Computed values

r²SCAN+rVV10 on rev-vdW-DF2 geometries run on clean alpha-Al2O3 (0001), ordered monolayer of the alcohol C18H38O (R-OH → RO* + H*, R = octadecyl, H* on a surface anion), grafting density 2.56 molecules/nm², 1 per simulation cell (remark: this kind of calculation missed its lab check; such changes were mostly too negative) finished: coating-induced vacuum level shift without band bending = 0.38 eV
rev-vdW-DF2 run on adsorbate-free TiN(100), ordered monolayer of the thiol C11H24S (R-SH → RS* + ½ H2, R = undecyl), grafting density 4.48 molecules/nm², 2 per simulation cell (remark: this kind of calculation missed its lab check; such changes were mostly too negative) finished: WF shift vs. uncoated substrate = 0.87 eV
r²SCAN+rVV10 on rev-vdW-DF2 geometries run on pristine (001) facet of monoclinic-phase WO3, ordered monolayer of the phosphonic acid C11H25O3P (R-PO(OH)2 → RPO3H* + H*, R = undecyl, H* on a surface anion), grafting density 3.69 molecules/nm², 2 per simulation cell (remark: this kind of calculation missed its lab check; such changes were mostly too negative; protons moved, so the layer isn't quite the equation's product) finished: coating-induced vacuum level shift without band bending = -1.78 eV
r²SCAN+rVV10 on rev-vdW-DF2 geometries run on clean Cu(111), ordered monolayer of the thiol C6H6S (R-SH → RS* + ½ H2, R = phenyl), grafting density 5.21 molecules/nm², 2 per simulation cell (remark: this kind of calculation missed its lab check; without the metal adatoms that real thiolates bind; such changes were mostly too negative) finished: WF shift vs. uncoated substrate = -1.65 eV
BEEF-vdW on rev-vdW-DF2 geometries run on bare W(110), ordered monolayer of the phosphonic acid C10H6F17O3P (R-PO(OH)2 → RPO3* + H2, R = 1H,1H,2H,2H-perfluorodecyl), 2.36 molecules per nm², 1 per cell (remark: this kind of calculation missed its lab check; such changes were mostly too negative) finished: WF shift vs. uncoated substrate = -0.55 eV
BEEF-vdW on rev-vdW-DF2 geometries run on (101) face of α-cristobalite (SiO2) bearing 4.9 single silanol groups per square nanometre, ordered monolayer of the aminosilane C11H19NSi (O-H* + R-SiMe2(NMe2) → O-SiMe2R* + HNMe2, R = benzyl), grafting density 2.45 molecules/nm², 2 per simulation cell (remark: this kind of calculation missed its lab check; such changes were mostly too negative) finished: coating-induced vacuum level shift without band bending = -0.64 eV
optB88-vdW on rev-vdW-DF2 geometries run on pristine (-111) facet of monoclinic-phase HfO2, ordered monolayer of the sulfonic acid C8H18O3S (R-SO3H → RSO3* + H*, R = octyl, H* on a surface anion), grafting density 2.29 molecules/nm², 1 per simulation cell (remark: this kind of calculation missed its lab check; such changes were mostly too negative) finished: coating-induced vacuum level shift without band bending = -1.35 eV
rev-vdW-DF2 run on bare anatase TiO2(101), ordered monolayer of the phosphonic acid C12H27O3P (R-PO(OH)2 → RPO3H* + H*, R = dodecyl, H* on a surface anion), 5.17 molecules per nm², 2 per cell (remark: this kind of calculation missed its lab check; such changes were mostly too negative; protons moved, so the layer isn't quite the equation's product) finished: coating-induced vacuum level shift without band bending = -1.43 eV
optB88-vdW on rev-vdW-DF2 geometries run on clean Mo(110), ordered monolayer of the phosphonic acid C10H6F17O3P (R-PO(OH)2 → RPO3H* + ½ H2, R = 1H,1H,2H,2H-perfluorodecyl), grafting density 3.58 molecules/nm², 1 per simulation cell (remark: this kind of calculation missed its lab check; such changes were mostly too negative; noisy by about 0.05 eV) finished: WF shift vs. uncoated substrate = -0.28 eV
rev-vdW-DF2 run on bare Ir(111), ordered monolayer of the thiol C18H38S (R-SH → RS* + ½ H2, R = octadecyl), 4.49 molecules per nm², 2 per cell (remark: this kind of calculation missed its lab check; such changes were mostly too negative) finished: WF shift vs. uncoated substrate = -2.12 eV
optB88-vdW on rev-vdW-DF2 geometries run on adsorbate-free Cu2O(111), ordered monolayer of the amine C10H6F17N (R-NH2 → RNH2*, R = 1H,1H,2H,2H-perfluorodecyl), grafting density 3.23 molecules/nm², 1 per simulation cell (remark: this kind of calculation missed its lab check; such changes were mostly too negative; a non-stoichiometric surface may be more stable; includes a rearrangement of the surface) finished: coating-induced vacuum level shift without band bending = -1.79 eV
BEEF-vdW on rev-vdW-DF2 geometries run on pristine (-111) facet of monoclinic-phase ZrO2, ordered monolayer of the phosphonic acid C6H7O3P (R-PO(OH)2 → RPO3H* + H*, R = phenyl, H* on a surface anion), grafting density 4.51 molecules/nm², 2 per simulation cell (remark: this kind of calculation missed its lab check; such changes were mostly too negative) finished: coating-induced vacuum level shift without band bending = -1.16 eV
rev-vdW-DF2 run on H/Ge(100)-(2×1) (1 H on each dimer atom), ordered monolayer of the alkyne C20H38 (Ge-H* + R-C≡CH → Ge-CH=CHR*, R = octadecyl), grafting density 3.13 molecules/nm², 1 per simulation cell (remark: this kind of calculation missed its lab check; such changes were mostly too negative) finished: coating-induced vacuum level shift without band bending = -0.77 eV
rev-vdW-DF2 run on 4H-SiC(0001), with one OH on each top Si atom, ordered monolayer of the aminosilane C22H49NSi (O-H* + R-SiMe2(NMe2) → O-SiMe2R* + HNMe2, R = octadecyl), grafting density 2.44 molecules/nm², 1 per simulation cell (remark: this kind of calculation missed its lab check; on the hexagonally stacked one of this polytype's two terraces; such changes were mostly too negative) finished: coating-induced vacuum level shift without band bending = -0.18 eV
BEEF-vdW on rev-vdW-DF2 geometries run on Si(111), with one H on each top Si atom, ordered monolayer of the alkyne C6H10 (Si-H* + R-C≡CH → Si-CH=CHR*, R = butyl), 3.91 molecules per nm², 2 per cell (remark: this kind of calculation missed its lab check; such changes were mostly too negative) finished: coating-induced vacuum level shift without band bending = -1.01 eV
optB88-vdW on rev-vdW-DF2 geometries run on clean Ta(110), ordered monolayer of the phosphonic acid C4H11O3P (R-PO(OH)2 → RPO3H* + ½ H2, R = butyl), grafting density 4.35 molecules/nm², 1 per simulation cell (remark: this kind of calculation missed its lab check; such changes were mostly too negative; noisy by about 0.05 eV) finished: WF shift vs. uncoated substrate = -2.45 eV